Computed values

| compound | symmetry | case | theory | result |
|---|---|---|---|---|
| Ti6TlSb | Amm2, No. 38 | ISPIN = 1 | r2SCAN | density ρ 7.11 g/cm^3; crystal binding energy relative to isolated atoms 4.33 eV per atom; density of states at the Fermi level 0.713 per eV per atom |
| Sr3CaSi4O12 | C2 | - | HSE06 | computed smallest direct band-gap energy Eg,dir 6.20 eV; computed SOC-corrected band gap 6.20 eV |